DFT (r2SCAN) predicts that Mo3Si4 (I4/mmm, #139) has a ρ(300 K) for 8 nm × 8 nm wire (r2SCAN, SOC-corrected where applicable) of 76.6 μΩ·cm, an electron transport relaxation time τ_tr at room temperature (Drude model, r2SCAN, incl. any SOC correction) of 23.6 fs, a phonon-limited resistivity at 77 K from the Ziman formula (r2SCAN, including any spin-orbit correction) of 3.18 μΩ·cm, a ħω_p (r2SCAN, incl. any SOC correction) of 2.35 eV, a phonon-limited (1/ρ)(dρ/dT) at room temperature of 0.406 % per K and a resistivity anisotropy ρ_max/ρ_min (r2SCAN, with any spin-orbit correction) of 1.10.
DFT (r2SCAN) predicts that HoIn3 (Pm-3m) has a ρ(300 K) for 8 nm × 8 nm wire (r2SCAN, SOC-corrected where applicable) of 28.1 μΩ·cm, an electron transport relaxation time τ_tr at room temperature (Drude model, r2SCAN, incl. any SOC correction) of 8.8 fs, a ρ_ph(77 K) from Ziman's resistivity formula of 2.63 μΩ·cm, a ħω_p (r2SCAN, incl. any SOC correction) of 6.60 eV, a (1/ρ)(dρ/dT) of the phonon-limited resistivity at room temperature in r2SCAN with any SOC correction of 0.344 % per K and a resistivity anisotropy ρ_max/ρ_min (r2SCAN, with any spin-orbit correction) of 1.00.
DFT (r2SCAN) predicts that Sc3SiSe2 (P-3m1) (spin-orbit: if heavy) has a ρ(300 K) for 8 nm × 8 nm wire (r2SCAN, SOC-corrected where applicable) of 54.3 μΩ·cm.
DFT (r2SCAN) gives Mo2C (P-31m) a ρ(300 K) for 8 nm × 8 nm wire (r2SCAN, SOC-corrected where applicable) of 58.7 μΩ·cm, an electron transport relaxation time τ_tr at room temperature (Drude model, r2SCAN, incl. any SOC correction) of 4.6 fs, a phonon-limited resistivity at 77 K from the Ziman formula (r2SCAN, including any spin-orbit correction) of 6.64 μΩ·cm, a ħω_p (r2SCAN, incl. any SOC correction) of 4.70 eV, a (1/ρ)(dρ/dT) of the phonon-limited resistivity at room temperature in r2SCAN with any SOC correction of 0.391 % per K and an electrical resistivity anisotropy ratio (max/min) of 1.03.
DFT (r2SCAN) gives ε-titanium monoxide a ρ(300 K) for 8 nm × 8 nm wire (r2SCAN, SOC-corrected where applicable) of 68.5 μΩ·cm, an electron transport relaxation time τ_tr at room temperature (Drude model, r2SCAN, incl. any SOC correction) of 53.1 fs, a phonon-limited resistivity at 77 K from the Ziman formula (r2SCAN, including any spin-orbit correction) of 1.67 μΩ·cm, a ħω_p (r2SCAN, incl. any SOC correction) of 1.92 eV, a (1/ρ)(dρ/dT) of the phonon-limited resistivity at room temperature in r2SCAN with any SOC correction of 0.454 % per K and an electrical resistivity anisotropy ratio (max/min) of 1.14.
DFT (r2SCAN) predicts that Al3CuY3Si2 (P-62m, #189) has a ρ(300 K) for 8 nm × 8 nm wire (r2SCAN, SOC-corrected where applicable) of 49.0 μΩ·cm, an electron transport relaxation time τ_tr at room temperature (Drude model, r2SCAN, incl. any SOC correction) of 11.1 fs, a phonon-limited resistivity at 77 K from the Ziman formula (r2SCAN, including any spin-orbit correction) of 4.17 μΩ·cm, a ħω_p (r²SCAN) of 3.50 eV, a (1/ρ)(dρ/dT) of the phonon-limited resistivity at room temperature in r2SCAN with any SOC correction of 0.385 % per K and a resistivity anisotropy ρ_max/ρ_min (r2SCAN, with any spin-orbit correction) of 1.62.
DFT (r2SCAN) predicts that Ru3Zr2Y (P4/mmm, #123) has a ρ(300 K) for 8 nm × 8 nm wire (r2SCAN, SOC-corrected where applicable) of 21.2 μΩ·cm, an electron transport relaxation time τ_tr at room temperature (Drude model, r2SCAN, incl. any SOC correction) of 40.2 fs, a phonon-limited resistivity at 77 K from the Ziman formula (r2SCAN, including any spin-orbit correction) of 0.68 μΩ·cm, a ħω_p (r2SCAN, incl. any SOC correction) of 5.19 eV, a (1/ρ)(dρ/dT) of the phonon-limited resistivity at room temperature in r2SCAN with any SOC correction of 0.363 % per K and a resistivity anisotropy ρ_max/ρ_min (r2SCAN, with any spin-orbit correction) of 1.07.
DFT (r2SCAN) gives Pd4ScCa3 (Pmmm, #47) (spin-orbit: if heavy) a ρ(300 K) for 8 nm × 8 nm wire (r2SCAN, SOC-corrected where applicable) of 17.1 μΩ·cm.
DFT (r2SCAN) gives Ag4Mg4Ba5 (I4/m, #87) a ρ(300 K) for 8 nm × 8 nm wire (r2SCAN, SOC-corrected where applicable) of 56.9 μΩ·cm, a Drude scattering time τ at room temperature of 8.5 fs, a phonon-limited resistivity at 77 K from the Ziman formula (r2SCAN, including any spin-orbit correction) of 16.26 μΩ·cm, a ħω_p (r²SCAN) of 2.77 eV, a (1/ρ)(dρ/dT) of the phonon-limited resistivity at room temperature in r2SCAN with any SOC correction of 0.343 % per K and a resistivity anisotropy ρ_max/ρ_min (r2SCAN, with any spin-orbit correction) of 2.27.
DFT (r2SCAN) predicts that Zr4SiC3 (P6_3/mmc, #194) has a ρ(300 K) for 8 nm × 8 nm wire (r2SCAN, SOC-corrected where applicable) of 46.6 μΩ·cm, a Drude scattering time τ at room temperature of 9.2 fs, a phonon-limited resistivity at 77 K from the Ziman formula (r2SCAN, including any spin-orbit correction) of 4.16 μΩ·cm, a ħω_p (r²SCAN) of 4.23 eV, a (1/ρ)(dρ/dT) of the phonon-limited resistivity at room temperature in r2SCAN with any SOC correction of 0.402 % per K and a resistivity anisotropy ρ_max/ρ_min (r2SCAN, with any spin-orbit correction) of 1.16.
DFT (r2SCAN) predicts that CaF2-type nickel disilicide has a ρ(300 K) for 8 nm × 8 nm wire (r2SCAN, SOC-corrected where applicable) of 23.1 μΩ·cm, an electron transport relaxation time τ_tr at room temperature (Drude model, r2SCAN, incl. any SOC correction) of 14.6 fs, a phonon-limited resistivity at 77 K from the Ziman formula (r2SCAN, including any spin-orbit correction) of 1.43 μΩ·cm, a ħω_p (r2SCAN, incl. any SOC correction) of 5.36 eV, a (1/ρ)(dρ/dT) of the phonon-limited resistivity at room temperature in r2SCAN with any SOC correction of 0.391 % per K and a resistivity anisotropy ρ_max/ρ_min (r2SCAN, with any spin-orbit correction) of 1.00.
DFT (r2SCAN) gives Heusler GaCu2Sc (Fm-3m, #225) a ρ(300 K) for 8 nm × 8 nm wire (r2SCAN, SOC-corrected where applicable) of 28.5 μΩ·cm, an electron transport relaxation time τ_tr at room temperature (Drude model, r2SCAN, incl. any SOC correction) of 10.7 fs, a ρ_ph(77 K) from Ziman's resistivity formula of 3.24 μΩ·cm, a ħω_p (r2SCAN, incl. any SOC correction) of 5.10 eV, a (1/ρ)(dρ/dT) of the phonon-limited resistivity at room temperature in r2SCAN with any SOC correction of 0.355 % per K and a resistivity anisotropy ρ_max/ρ_min (r2SCAN, with any spin-orbit correction) of 1.00.
DFT (r2SCAN) gives Sc4GeS3 (I4/mmm, #139) a ρ(300 K) for 8 nm × 8 nm wire (r2SCAN, SOC-corrected where applicable) of 35.4 μΩ·cm, an electron transport relaxation time τ_tr at room temperature (Drude model, r2SCAN, incl. any SOC correction) of 10.6 fs, a ρ_ph(77 K) from Ziman's resistivity formula of 2.43 μΩ·cm, a ħω_p (r2SCAN, incl. any SOC correction) of 4.59 eV, a (1/ρ)(dρ/dT) of the phonon-limited resistivity at room temperature in r2SCAN with any SOC correction of 0.383 % per K and a resistivity anisotropy ρ_max/ρ_min (r2SCAN, with any spin-orbit correction) of 1.03.
DFT (r2SCAN) predicts that Zr4ScN4 (I4/m, #87) has a ρ(300 K) for 8 nm × 8 nm wire (r2SCAN, SOC-corrected where applicable) of 38.2 μΩ·cm, an electron transport relaxation time τ_tr at room temperature (Drude model, r2SCAN, incl. any SOC correction) of 8.1 fs, a phonon-limited resistivity at 77 K from the Ziman formula (r2SCAN, including any spin-orbit correction) of 2.53 μΩ·cm, a ħω_p (r²SCAN) of 4.17 eV, a (1/ρ)(dρ/dT) of the phonon-limited resistivity at room temperature in r2SCAN with any SOC correction of 0.450 % per K and a resistivity anisotropy ρ_max/ρ_min (r2SCAN, with any spin-orbit correction) of 1.58.
DFT (r2SCAN) gives Ga2Cu3Ba (Cmmm, #65) (spin-orbit: if heavy) a ρ(300 K) for 8 nm × 8 nm wire (r2SCAN, SOC-corrected where applicable) of 28.2 μΩ·cm.
DFT (r2SCAN) gives Ti4N5 (I4/m, #87) a ρ(300 K) for 8 nm × 8 nm wire (r2SCAN, SOC-corrected where applicable) of 79.4 μΩ·cm, an electron transport relaxation time τ_tr at room temperature (Drude model, r2SCAN, incl. any SOC correction) of 4.9 fs, a phonon-limited resistivity at 77 K from the Ziman formula (r2SCAN, including any spin-orbit correction) of 10.97 μΩ·cm, a ħω_p (r²SCAN) of 3.56 eV, a (1/ρ)(dρ/dT) of the phonon-limited resistivity at room temperature in r2SCAN with any SOC correction of 0.404 % per K and a resistivity anisotropy ρ_max/ρ_min (r2SCAN, with any spin-orbit correction) of 1.40.